DFT results

With r2SCAN+rVV10, we obtain for a lone Au adatom on 3% biaxially compressed Cu(110) a minimum adatom–Cu distance in the ground-state adsorption geometry of 2.56 Å, a height above the topmost atom of the clean surface at the most stable adsorption site of 1.41 Å, a Bader charge at the most stable site of -0.42 e and an absolute value of the Hirshfeld-projected spin moment on the adatom, most stable site of 0.00 μB.